Calculated properties

Calculations on cobalt at a substitutional copper site at the extrinsic stacking fault on the (111) plane in cubic copper (Cu) (No. 225) with PBEsol on r2SCAN geometries (remark: not checked against measurements) yield an E_seg at the site nearest the fault plane, negative for binding of 0.024 eV and a minimum segregation energy among sites near the fault, negative if attractive of 0.011 eV.